compound  space group  functional  mean atomic volume [Å³/atom]
Sr2TiSnO6  P4/mmm  CHGNet 0.3.0+D3(BJ) (machine-learned potential)  12.9
Hg₆SeTe₆Zn  R3m, rhombohedral  PET-OMAD-S (machine-learned potential)  32.8